DFT results

trigonal Cs2AgRhCl6 (space group P-3m1, trigonal) (+1% biaxial strain in the (10-10) plane) was studied in DFT (r2SCAN), where its lowest zone-centre optic mode frequency (negative when imaginary) equals 39.99 cm^-1, its mean clamped-ion dielectric constant equals 3.091 and its long-wavelength refractive index n∞ averaged over polarisation directions equals 1.758.
Within DFT (LDA), tetragonal VGeP (space group I4mm, tetragonal) is found to have a lowest zone-centre optic mode frequency (negative when imaginary) of 189.2 cm^-1.
rhombohedral Hf2GaO (space group R3m, rhombohedral) was studied in DFT (r2SCAN), where its lowest zone-centre optic mode frequency (negative when imaginary) equals 83.51 cm^-1.
Fr2CuAgTiS4 (space group C222) (+1% uniaxial strain along [010]) was studied in DFT (r2SCAN), where its lowest zone-centre optic mode frequency (negative when imaginary) equals 19.95 cm^-1, its mean clamped-ion dielectric constant equals 4.857 and its long-wavelength refractive index n∞ averaged over polarisation directions equals 2.204.